Computed values

crystal, system, functional, remark, isotropic hyperfine constant a(²⁵Mg) [MHz], b(²⁵Mg) = (A∥ − a)/2 [MHz]
MgO, "N_{O}-B_{Mg} complex, charge +1, spin 1/2, about Cs symmetry, nucleus: Mg with 5 O at 2.04 to 2.13 Å and 1 N at 2.25 Å, 2.25 Å from the atom with the most spin, mean of 2 alike", HSE06 hybrid DFT, this charge is never the stable one; the isotropic part lacks core polarization, 1.72, -0.66